Simulation summary

[SevenNet-l3i5 (machine-learned potential)] Pd5Ru4 (No. 139) (remark: without LO-TO splitting): highest zone-center phonon = 268 cm⁻¹